{"formula": "AgIn2Ga", "sg": "Cm, #8", "xc": "DFT-HSE06", "theoretical band gap [eV]": 0.00}
{"formula": "GaAlN2", "sg": "Pmmn", "case": "-1% biaxial strain in the (100) plane", "xc": "vdW-DF-C09", "theoretical band gap [eV]": 2.01}
{"formula": "LaPd4Zn", "sg": "Cmmm, #65", "xc": "DFT-PBEsol", "Debye temperature ΘD from the average sound velocity [K]": 287.2}
{"formula": "Cd3ZnTe4", "sg": "P-4m2, #115", "xc": "PET-OMAD-S (machine-learned potential)", "remark": "without LO-TO splitting", "highest-frequency Γ mode without LO–TO splitting [cm⁻¹]": 178}